Crystal  System  Functional  Remark  Energy of the heaped or upright form less the flat-lying form [eV]
a 5-atom Ta cluster on bare α-Al2O3(0001)  unreacted with the surface  r²SCAN+rVV10  this method missed its lab check; the flat form isn't level  0.02